Calculated properties

With r2SCAN+rVV10, we obtain for trigonal Tl2SiTeO6 [P-31c] a ρ of 6.91 g/cm^3 and a cohesive energy of 4.54 eV/atom.
Calculations on orthorhombic calcium bismuth vanadium oxide (Ca2BiVO6) [Cmc21] with DFT (PBE) yield a ρ of 4.75 g/cm^3, a signed distance to the hull of all other phases (positive above) of -40 meV per atom and a cohesive energy of 5.55 eV/atom.